Cu₅WSi₄ in #123 by r2SCAN (remark: doubtful) -> electronic density of states near the Fermi level (within about 0.2 eV) 0.436 states/eV per atom
CuBiTe in #15 by LDA -> volume per atom 24.1 A^3/atom
YIrAgAl5 in C2/m by r2SCAN -> electronic density of states near the Fermi level (within about 0.4 eV) 0.311 states/eV per atom
La4InSnGe4 in P4/m by WC (remark: doubtful) -> electronic density of states near the Fermi level (within about 0.2 eV) 0.478 states/eV per atom
MgB₂GeO₆ in #148, +4.5% [11̄00]/[0001] shear strain by LDA -> hole effective mass (harmonic mean over directions) 1.540 mₑ, E_strain 4.347 meV atom⁻¹, σ_shear 3.607 GPa
Ta₄SnC₂As in #187, ε_biax = +2.4% in the (0001) plane, all other strains zero by r2SCAN+SOC -> electronic density of states near the Fermi level (within about 0.2 eV) 0.350 states/eV per atom
VNiSi₃ in #10, fixed HfNiSi₃ cell by PBEsol -> magnetization M 0.25 μB per atom
Ga₆AlP₆As in #160, at 2 gigapascals by PBEsol -> volume per atom 20.0 A^3/atom